Simulation summary

| Crystal | Space group | System | Functional | Heat of formation [eV/atom] | experiment |
|---|---|---|---|---|---|
| AuIn₂ | No. 194 | - | DFT (PBE) | -0.05 | AuIn2 (Fm-3m): formation enthalpy -18 kcal/mol (298.15 K) |
| BaRh₂Be₂ | No. 139 | non-spin-polarized | DFT (r2SCAN) | -0.42 | - |
| K₃TaTe₄ | No. 161 | - | DFT (PBE) | -0.79 | - |
| Mn5Be7 | P-3m1 | - | DFT (r2SCAN) | -0.14 | - |
| Cs2ThI6 | Fm-3m | - | DFT (PBE) | -1.45 | - |
| Sc₂OsSi | No. 225 | - | DFT (PBE) | -0.49 | - |
| TiMnNi₂Ga₂ | No. 194 | - | DFT (r2SCAN) | -0.45 | - |
| PaAu2Ge2 | C2/m | - | DFT (r2SCAN) | -0.28 | - |